DFT results

Crystal & Symmetry & Case & Method & Remark & Result \\
\hline
nickel carbodiimide & Cmcm, No. 63 & neutral nickel-site vacancy (V_Ni), 32-atom cell & BEEF-vdW & doubtful & total magnetic moment per cell 0.323 μB; maximum site-projected spin moment 1.102 μB \\
Rh4CuAl3 & Pmmm, No. 47 & lithium substituting for copper (Li_Cu), 1 in 4 & PBEsol & - & average DOS within approximately ±0.4 eV of the Fermi level 0.385 states/eV per atom \\